Simulation summary

We ran DFT (r2SCAN) on CaPdAl (#129) and found that its phonon-limited in-plane resistivity ρ_ab at 300 K is 11.32 μΩ cm, its phonon contribution to the c-axis resistivity at 300 K is 48.64 μΩ cm, its electron-phonon coupling parameter is 0.372 and its electron mean free path at 300 K is 8.685 nm.
When CsRbLiSb (P21/m) is calculated with DFT (r2SCAN), the mean interatomic distance between antimony and its 2 nearest neighbouring atoms is 2.679 angstrom.